Calculated properties

Crystal & Space group & Case & Functional & Formation energy E_f [eV] \\
\hline
ScSbSeTe₂ & R3m, no. 160 & neutral Sb on the Te site (next to 3 Sb), 35-atom supercell, -1% in-plane biaxial strain, (0001)-oriented in the ordered crystal's frame, pure-element reservoirs & DFT-PBEsol & 0.14 \\